Compound, Symmetry, Case, Functional, Remark, Result
NpN, Fm-3m, "(001) surface, 14.4 Å film", LDA, -, average DOS within approximately ±0.2 eV of the Fermi level 2.413 states/eV per atom; electron spin polarization in an energy window around E_F 78.12 %
Mg3Cd3S5Se, Pm, "point defect V_Cd^0 (next to 3 S and 1 Se), 24-site supercell", SCAN, "doubtful: the moment doesn't fit the electron count, so bands are partly filled on this k-mesh", total spin magnetic moment of the cell 1.895 μB; max. atomic spin moment m_s 0.393 μB